DFT results

According to DFT-PBEsol, W diffusion along the Σ11 (113)[1-10] symmetric tilt grain boundary in bcc Mo (remark: the same calculation in r2SCAN missed its lab check) has a segregation energy relative to the most stable site in bulk Mo (negative = favourable) of 0.01 eV.